Compound  System  Theory  Remark  Result
OH-terminated amorphous SiO2 (4.1 OH nm⁻²)  Si atom (in a molecule with no bond to the surface; bonded to 3 O and C) of intact adsorbed SiPh(OMe)3, adsorbate coverage of 0.69 per nm²  r²SCAN ΔSCF on r²SCAN+rVV10 geometries  not checked against measurements; one small patch, and a learned potential made the glass; the surface is metastable, as it has a lower form  core-level Si 2p3/2 binding-energy shift (relative to Si bonded to 3 O and C in gaseous SiPh(OMe)3) 0.40 eV; initial-state part of the Si 2p3/2 shift (relative to Si bonded to 3 O and C in gaseous SiPh(OMe)3) 1.03 eV; final-state (screening) part of the Si 2p3/2 shift (relative to Si bonded to 3 O and C in gaseous SiPh(OMe)3) -0.63 eV
clean (0001) surface of ruthenium  Si atom (in SiH; bonded to H, and to 3 Ru of the surface) of reacted SiH4 (split into SiH (on Ru) and 3 × H (on Ru)), adsorbate coverage of 0.99 per nm²  r²SCAN ΔSCF on r²SCAN+rVV10 geometries  not checked against measurements; other products may be lower  ΔEB(Si 2p3/2) relative to Si bound to 4 H in SiH4(g), with the adsorbate-free work function φ added to the Fermi-referenced EB -2.88 eV; Si 2p3/2 BE shift due to initial-state effects, relative to Si with bonds to 4 H in SiH4 vapor, with the adsorbate-free surface's WF added 1.08 eV; screening contribution to the Si 2p3/2 binding energy shift with respect to Si bound to 4 H in gaseous SiH4, with the work function of the adsorbate-free surface added -3.96 eV